formula & symmetry & case & functional & result \\
\hline
RbNaTlBi & - & (11$\bar{2}$0) surface slab, about 11 Å thick, orientation given in the ordered crystal's axes, with indium in place of the outermost sodium & HSE12s & IP 3.6 eV \\
CoIn$_{4}$ & R$\bar{3}$m & - & DFT-PBEsol & D(E) averaged from about 0.4 eV below to about 0.4 eV above E$_{F}$ 0.474 states/eV per atom \\